Computed values

According to Boltzmann equation in the hybrid HSE06, CrCuTeO$_{6}$ [P4$_{2}$nm] (temperature: 300) has a mean width of the phonons, as a share of their frequency, at 300 K by the Boltzmann equation in HSE06 of 0.69 % and a share of the lattice thermal conductivity that is tunnelling between modes at 300 K by the Boltzmann equation in HSE06 of 1.09 %.

According to Boltzmann equation in the hybrid HSE06, CrNa$_{2}$O$_{4}$ [Cmcm] (temperature: 300) has a mean width of the phonons, as a share of their frequency, at 300 K by the Boltzmann equation in HSE06 of 15.64 %.

At the Boltzmann equation in the hybrid HSE06 level, Nb$_{3}$N$_{2}$ [Immm] (temperature: 300) shows a mean width of the phonons, as a share of their frequency, at 300 K by the Boltzmann equation in HSE06 of 0.37 % and a share of the lattice thermal conductivity that is tunnelling between modes at 300 K by the Boltzmann equation in HSE06 of 0.33 %.

According to Boltzmann equation in the hybrid HSE06, laihunite (Fe$_{3}$Si$_{2}$O$_{8}$) (temperature: 300) has a mean width of the phonons, as a share of their frequency, at 300 K by the Boltzmann equation in HSE06 of 1.94 % and a share of the lattice thermal conductivity that is tunnelling between modes at 300 K by the Boltzmann equation in HSE06 of 8.72 %.

According to Boltzmann equation in the hybrid HSE06, SnCdTl$_{2}$Te$_{4}$ [I$\bar{4}$2m] has a mean width of the phonons, as a share of their frequency, at 300 K by the Boltzmann equation in HSE06 of 19.30 %.

According to Boltzmann equation in the hybrid HSE06, AgSbTe [C2/m] has a mean width of the phonons, as a share of their frequency, at 300 K by the Boltzmann equation in HSE06 of 13.90 %.

At the Boltzmann equation in the hybrid HSE06 level, NiAg$_{2}$Sr$_{2}$O$_{2}$Se$_{2}$ [I4/mmm] (temperature: 300) shows a mean width of the phonons, as a share of their frequency, at 300 K by the Boltzmann equation in HSE06 of 6.54 % and a share of the lattice thermal conductivity that is tunnelling between modes at 300 K by the Boltzmann equation in HSE06 of 17.90 %.

At the Boltzmann equation in the hybrid HSE06 level, AgBaTeF [P4/nmm] (temperature: 300) shows a mean width of the phonons, as a share of their frequency, at 300 K by the Boltzmann equation in HSE06 of 8.80 %.

At the Boltzmann equation in the hybrid HSE06 level, VMnCuO$_{4}$ [Cmcm] (temperature: 300) shows a mean width of the phonons, as a share of their frequency, at 300 K by the Boltzmann equation in HSE06 of 19.34 %.

According to Boltzmann equation in the hybrid HSE06, Mg$_{4}$SrBa$_{3}$F$_{16}$ [Cm] (temperature: 300) has a mean width of the phonons, as a share of their frequency, at 300 K by the Boltzmann equation in HSE06 of 11.90 %.

At the Boltzmann equation in the hybrid HSE06 level, AuLaCa$_{2}$F$_{8}$ [I4/mmm] (temperature: 300) shows a mean width of the phonons, as a share of their frequency, at 300 K by the Boltzmann equation in HSE06 of 10.70 %.

At the Boltzmann equation in the hybrid HSE06 level, MnCa$_{3}$O$_{4}$ [R$\bar{3}$m] (temperature: 300) shows a mean width of the phonons, as a share of their frequency, at 300 K by the Boltzmann equation in HSE06 of 3.20 % and a share of the lattice thermal conductivity that is tunnelling between modes at 300 K by the Boltzmann equation in HSE06 of 8.00 %.